DFT results

monoclinic SrB2S4 (P21/c); r2SCAN meta-GGA; elastic constant (C46): -10.8 GPa